When tetragonal ordered Hg0.5Cd0.5F2 [I4_1/amd] is calculated with DFT-PBE, the total magnetic moment per atom is 0.00 μB/atom.
When cubic scandium rhodium selenide ScRhSe [F-43m] is calculated with r2SCAN+rVV10, the total magnetic moment per atom is 0.00 μB/atom.
We ran DFT-HSE06 on paraelectric LiNbO3 and found that its total magnetic moment per atom is 0.00 μB/atom.
When ThRu2B2 [Fddd] is calculated with DFT-PBEsol, the total magnetic moment per atom is 0.00 μB/atom.
When tetragonal ThSbSe [P4/nmm] is calculated with HSEsol, the total magnetic moment per atom is 0.00 μB/atom.
When monoclinic sodium tantalum sulfide NaTaS3 [C2/m] is calculated with DFT-r2SCAN, the total magnetic moment per atom is 0.00 μB/atom.
When L12 ScIr3 is calculated with DFT-PBE, the total magnetic moment per atom is 0.00 μB/atom.
We ran r2SCAN+U on CoScAlO4 [Imma] and found that its total magnetic moment per atom is 0.00 μB/atom.
When orthorhombic sodium cobalt selenide Na2CoSe2 [Ibam] is calculated with DFT-r2SCAN, the total magnetic moment per atom is 0.00 μB/atom.
We ran DFT-r2SCAN on CsMnBr3 [P63/mmc] and found that its total magnetic moment per atom is 0.00 μB/atom.
We ran r2SCAN+rVV10 on Li2CaI4 [Pmn21] and found that its total magnetic moment per atom is 0.00 μB/atom.
When skutterudite CoAs3 [Im-3] is calculated with DFT-r2SCAN, the total magnetic moment per atom is 0.00 μB/atom.
When orthorhombic yttrium nickel aluminum boride YNiAlB [Cmcm] is calculated with DFT-r2SCAN, the total magnetic moment per atom is 0.00 μB/atom.
We ran DFT-PBE on orthorhombic terbium vanadium boride TbVB4 [Cmmm] (remark: 4f moments left out) and found that its total magnetic moment per atom is 0.00 μB/atom.
We ran r2SCAN+rVV10 on monoclinic barium calcium chloride BaCa2Cl6 [C2/c] and found that its total magnetic moment per atom is 0.00 μB/atom.
We ran DFT-PBE on hexagonal potassium lithium telluride KLiTe [P6_3/mmc] and found that its total magnetic moment per atom is 0.00 μB/atom.
We ran r2SCAN+rVV10 on CsAuCl2 [P4/mmm] and found that its total magnetic moment per atom is 0.00 μB/atom.
When hexagonal calcium aluminum phosphide CaAl2P2 [P6_3/mmc] is calculated with DFT-HSE06, the total magnetic moment per atom is 0.00 μB/atom.
We ran DFT-PBE on LaRhPb [P-62m] and found that its total magnetic moment per atom is 0.00 μB/atom.
When tetragonal titanium vanadium silicide TiV2Si [P4_2/mmc] is calculated with DFT-PBE, the total magnetic moment per atom is 0.00 μB/atom.
We ran DFT-r2SCAN on tetragonal CeIr4Be4 intermetallic [P4_2/nmc] and found that its total magnetic moment per atom is 0.00 μB/atom.
When TiFeCo2 [P4/mmm] is calculated with DFT-r2SCAN, the total magnetic moment per atom is 1.43 μB/atom.
We ran HSEsol on AgBeP [P4/nmm] and found that its total magnetic moment per atom is 0.00 μB/atom.
We ran r2SCAN+rVV10 on TiNbTe4 [P3m1] and found that its total magnetic moment per atom is 0.16 μB/atom.